Computed values

We ran LAK ΔSCF on r2SCAN geometries on an O atom (neighbours Ga at 1.83 Å (which has 4 O), Ga at 1.86 Å (4 O), Ga at 1.92 Å (5 O)) in a-InGaZnO (In:Ga:Zn = 2:3:1) (quenched, defect-free, sample ID 8) (remark: not checked against measurements; a learned potential made the glass) and found that its core-level O 1s binding-energy shift (relative to its element's mean in the defect-free film) is 0.43 eV.